{"compound": "reduced-density amorphous InGaZnO4 (ρ = 5.53 g cm⁻³)", "system": "In atom (with a share of the trapped electrons; neighbours O at 2.07, 2.17, 2.25 and 2.40 Å; nearest metal In at 2.92 Å; 3.01 Å from the defect) at interstitial H (charge -1; as a hydroxyl; nearest metals In at 2.5 Å, In at 2.7 Å, Zn at 2.7 Å, In at 2.7 Å and In at 2.9 Å)", "method": "DFT-r2SCAN", "remark": "such values missed their lab check, which had only other elements; a learned potential made the glass; metals trap two of the electrons, and in HSE06 such forms are almost never as stable as charge +1; includes a lasting rearrangement of the glass", "indium-115 quadrupolar coupling C_Q [MHz]": -183, "EFG tensor asymmetry": 0.79}